Simulation summary

r²SCAN with semicore states run on amorphous InGaZnO4 (cooled at 3 K/ps), Ga atom (bonded to 4 O at 1.82 to 1.90 Å), defect-free, quenched sample 2 (remark: such values missed their lab check; a learned potential made the glass; the sign means little, as η is near 1) finished: ⁷¹Ga QCC (C_Q) = -19.1 MHz